First-principles data

KCdBS3 (P1)
functional: G0W0 with spin-orbit coupling
theoretical band gap: 3.79 eV

Ca4Cd3Bi (P4/mmm)
functional: DFT (PBE)
theoretical band gap: 0.00 eV